Computed values

DFT (r2SCAN) gives the germanium-zinc pair (Ge$_{\mathrm{Ga}}$–Zn$_{\mathrm{Ga}}$) in GaN (charge state 0) a Bader charge of N (one atom 1.1 Å from the defect's centre) of -1.60 e, a Bader charge of N (mean over 2 atoms 2.5 Å from the defect's centre) of -1.61 e, a Bader charge of N (mean over 2 atoms 2.6 Å from the defect's centre) of -1.60 e, a Bader charge of Ga (one atom 2.7 Å from the defect's centre) of 1.61 e, a Bader charge of Ga (mean over 2 atoms 2.8 Å from the defect's centre) of 1.62 e and a Bader charge of N (one atom 3.3 Å from the defect's centre) of -1.61 e.